When RuBiO3 (ruthenium bismuth oxide) (No. 221) is calculated with PBEsol+DMFT, the maximum long-time d-shell magnetic moment in the paramagnetic phase is 0.540 μ_B, the maximum equal-time d-shell moment is 1.389 μ_B and the quasiparticle mass enhancement is 1.726.
We ran PBEsol+DMFT on Ru2MoCrN4 (ruthenium molybdenum chromium nitride) (No. 187) and found that its maximum long-time d-shell magnetic moment in the paramagnetic phase is 0.278 μ_B, its maximum equal-time d-shell moment is 1.928 μ_B and its quasiparticle mass enhancement is 1.263.
When ordered VSe1.5Te0.5 (No. 160) (at the lattice parameters of Mo2Se3Te) is calculated with PBEsol+DMFT, the maximum long-time d-shell magnetic moment in the paramagnetic phase is 0.743 μ_B, the maximum equal-time d-shell moment is 1.970 μ_B and the quasiparticle mass enhancement is 1.758.
We ran PBEsol+DMFT on CrAg4 (P-1) and found that its maximum long-time d-shell magnetic moment in the paramagnetic phase is 4.512 μ_B and its maximum equal-time d-shell moment is 4.570 μ_B.